Calculated properties

Q: What does DFT-HSE06 give for MgTiF₆ (112̄0) (R3̄) (half a layer of F termination above half a layer of F and F, from the bulk band edges)?
A: The ionization potential is 11.91 eV.

Q: What does DFT-HSE06 give for Zr₃WN₆ (010) (Cmc2₁) (2 N termination above N, from the bulk band edges)?
A: The ionization potential is 6.71 eV.

Task: estimate the DFT-HSE06 result for TeF₄ (103) (P2₁2₁2₁) (half a layer of F termination above F (out of TeF₃), half a layer of Te₂F₂, TeF₂ (out of TeF₃), 2 F, 2 F, half a layer of F and 2 F, from the bulk band edges).
Answer: ionization potential 9.16 eV

Q: What does DFT-r2SCAN give for wolframite-type InVO₄ (001) (O termination above O, from the bulk band edges)?
A: The ionization potential is 8.50 eV.

Task: estimate the r2SCAN+rVV10 result for Cu₂CdSnTe₄ (001) (I4̄2m) (half a layer of Cu termination above 2 Te, from the bulk band edges).
Answer: ionization potential 4.67 eV

Q: What does r2SCAN+rVV10 give for Ag₂SnTeSe₂ (110) (Cmc2₁) (AgSnTeSe termination above Ag, from the bulk band edges)?
A: The ionization potential is 5.28 eV.

Q: What does DFT-r2SCAN give for clinopyroxene ZnSiO₃ (110) (O (out of SiO₂) termination above SiO (out of SiO₂) and O, from the bulk band edges)?
A: The ionization potential is 8.94 eV.

Task: estimate the DFT-HSE06 result for ordered MgTe₀.₂₅Se₀.₅S₀.₂₅ (001) (P4̄m2) (half a layer of Te termination above Mg, from the bulk band edges).
Answer: ionization potential 7.45 eV

Q: What does DFT-HSE06 give for the (001) surface of MgHg4S5 (I-4m2) (ending in half a plane of Hg over S and Mg, from the bulk band edges)?
A: The ionization potential is 6.09 eV.

Task: estimate the DFT-r2SCAN result for Ag₂InBSe₄ (110) (I4̄) (Se termination above AgIn, from the bulk band edges).
Answer: ionization potential 5.51 eV

Task: estimate the DFT-HSE06 result for C₁₃H₁₄Cl₂N₂Zn (001) (P2₁/m) (Cl termination above 2 H, from the bulk band edges).
Answer: ionization potential 7.76 eV

Task: estimate the DFT-r2SCAN result for a (001)-oriented surface of kyanite (Al₂SiO₅) (2 O termination above Al and O, from the bulk band edges).
Answer: ionization potential 8.12 eV

Task: estimate the DFT-r2SCAN result for RbOH (130) (Cmc2₁) (RbH termination above O, from the bulk band edges).
Answer: ionization potential 3.51 eV

Q: What does DFT-r2SCAN give for GaCr₃HfSe₈ (011̄2) (R3m) (2 Se termination above CrSe₂, from the bulk band edges)?
A: The ionization potential is 5.73 eV.

Task: estimate the DFT-HSE06 result for A-type Dy₂O₃ (101̄1) (half a layer of O termination above Dy, from the bulk band edges) (remark: 4f levels left out).
Answer: ionization potential 6.89 eV

Task: estimate the DFT-HSE06 result for ordered Ca₂Ge₀.₅Si₀.₅ (0001) (R3̄m) (Ca termination above Si, from the bulk band edges).
Answer: ionization potential 3.13 eV